| formula | symmetry | case | theory | calculated energy gap [eV] | expt. |
|---|---|---|---|---|---|
| (001)-oriented YRh4Ge2 surface | P42/mnm | 9.6 Å thick layer | DFT-HSE06 | 0.00 | - |
| SrRh2Zn | - | (11-20) film, about 11 Å thick (on the ordered crystal's own axes), with Ir for the outermost Rh | HISS | 0.00 | - |
| (101)-oriented Zr2N2O surface | I4/mmm | 11.3 Å thick layer | vdW-DF2 | 2.16 | - |
| TiVAs | P4/nmm | - | DFT-HSE06 | 0.00 | - |
| CsCl-type TmAu | - | - | DFT-HSE06 | 0.00 | - |
| (001)-oriented TiGeO4 surface | P21/c | 4.9 Å thick layer | PBEsol+U | 2.80 | - |
| HfZr2Co | Cmc21 | - | DFT-HSE06 | 0.00 | - |
| InAl4PAs4 | Cm | (010) surface, 6.1 Å film | DFT-HSE06 | 1.03 | - |
| ordered In0.5Ga1.5SbBi | C2 | - | DFT-PBEsol | 0.00 | - |
| (100)-oriented Au6Ag2In surface | C2/m | 8.7 Å thick layer | DFT-PBEsol | 0.00 | - |
| (100)-oriented Ca5LaN4 surface | C2/m | 22.7 Å thick layer | DFT-HSE06 | 0.00 | - |
| (100)-oriented ordered Si0.5Ge0.5 surface | C2 | hydrogen-terminated film, 7.9 Å thick | DFT-HSE06 | 2.39 | Si0.5Ge0.5 (alloy, amorphous): optical gap 1.43 eV (film, hydrogenated a-Si,Ge:H, about 50 at.% Ge, magnetron sputtered, Tauc plot) |
| Nb2FePd | P4/mmm | (110) surface, 4.0 Å film | DFT-HSE06 | 0.00 | - |
| (110)-oriented Y8Zn2In surface | C2/m | 4.8 Å thick layer | DFT-HSE06 | 0.00 | - |
| Pt8Al | I4/mmm | (100) surface, 16.5 Å film | DFT-HSE06 | 0.00 | - |
| (100)-oriented CaMnRuGe2 surface | I-4m2 | 6.0 Å thick layer | DFT-HSE06 | 0.00 | - |
| At2Br | C2 | 2D form, 2 ML | rVV10 | 0.73 | - |
| PbI2 | Cmc21 | - | DD-r2SCANH | 3.41 | PbI2 (hexagonal, P-3m1): band gap 2.57 eV |
| (11-20)-oriented RbScGeBr6 surface | P312 | 3.5 Å thick layer | sX-LDA | 3.33 | - |
| MgZn2F6 | P-31m | - | r2SCAN+D4 | 5.33 | - |
| (10-10)-oriented YGa3Al2 surface | P-3m1 | 11.7 Å thick layer | DFT (LDA) | 0.00 | - |
| NaRaIrH6 | F-43m | (110) surface, 11.2 Å film | DFT-HSE06 | 4.19 | - |
| AuSn3Sb | P21/c | (100) surface, 9.6 Å film | MS-B86bl | 0.00 | - |
| CdAlSbSe | R3m | (11-20) surface, 15.2 Å film | HSE12s | 1.72 | - |